Calculations on Te_{S} (site 2 of 5) in Hf4ZrS5Se5 (#156) (1 in every 15 substituted) with r2SCAN+D3(BJ) yield an a-axis lattice constant of 3.708 Å, a unit cell dimension c of 30.52 Å, an average distance from the dopant site to its 3 nearest neighbors of 2.883 Å and a per-atom volume change ΔV/V0 of 1.652 %.

With r2SCAN, we obtain for MnFe2B (#82) an a-axis lattice constant of 8.644 Å, a unit cell dimension c of 4.337 Å, a density of 7.274 g/cm3, a nearest-neighbor distance averaged over all atoms of 2.149 Å and a minimum nearest-neighbour distance of 2.138 Å.